formula & symmetry & case & functional & remark & result \\
\hline
AlCu & - & (010) film, about 8 Å thick (on the ordered crystal's own axes), with In for the outermost Al & DFT (PBEsol) & - & nearest-neighbor distance averaged over all atoms 2.484 Å; thickness excluding van der Waals radii 6.929 Å; minimum distance d$_{min}$ from a substitution site to any atom in the rest of the slab 2.549 Å \\
VMoP2 & P-3m1 & (10-10) surface, 8.1 Å film & vdW-DF3-opt1 & - & electronic DOS in a window of about ±0.2 eV centered on the Fermi energy 0.754 states/eV per atom \\
Cu$_2$PtFe & I$\bar{4}$m2 & (100) surface, 7.4 Å film & HSE03 & - & work function Φ 4.44 eV \\
Pb$_8$Te & - & film with its surfaces parallel to the (001) planes, about 10 Å thick, with Sr for the outermost Pb & HSE06 hybrid DFT & doubtful: this k-mesh is coarse for a metal & work function Φ 3.35 eV \\
In2Al6As3Sb5 & R3m & neutral Sb vacancy (site 4 of 5), 48-atom cell & DFT (PBEsol) & doubtful & total magnetic moment per cell 0.272 μB; largest atomic spin magnetic moment 0.018 μB \\
Al$_2$Ta$_3$C & P4$_1$32 & (001) surface, 7.0 Å film & PET-OMAD-S (machine-learned potential) & - & surface energy σ 2.93 J/m^2 \\
Pt2Te2Se5S3 & P1 & - & rVV10 & - & mean bond length at the S site for 2-fold coordination 2.506 Å \\
Pd$_2$SrP$_4$ & I4/mmm & - & optB88-vdW & - & V/N 19.8 Å^3/atom \\
ScCu9In2 & C2/m & neutral Cu vacancy (site 1 of 3), 36-atom cell & r2SCAN+D3(BJ) & - & electronic DOS in a window of about ±0.4 eV centered on the Fermi energy 0.462 states/eV per atom \\
Pt4Cu5 & I4/mmm & (001) surface, 7.6 Å film & DFT (PBEsol) & - & electronic DOS in a window of about ±0.2 eV centered on the Fermi energy 0.948 states/eV per atom \\
PdAu5In2 & Pbam & Ag substituting for In, 1 in 8 & SOGGA11 & - & electronic DOS in a window of about ±0.4 eV centered on the Fermi energy 0.344 states/eV per atom \\
Cu$_2$SiSe$_4$ & I$\bar{4}$2m & (101) surface, 14.2 Å film & WC & - & work function Φ 5.54 eV \\